rev-vdW-DF2 run on RbLiCdS2 [C2/m, no. 12], neutral sulfur-site vacancy (5-fold site), 30-atom cell finished: calculated largest energy gap near the Fermi level = 1.359 eV, calculated HOMO-LUMO energy gap ΔE_HL = 1.359 eV
HSE06 run on In2Ga3As2Sb3(100) surface [Imm2, no. 44], 8.6 Å film finished: calculated band gap = 1.00 eV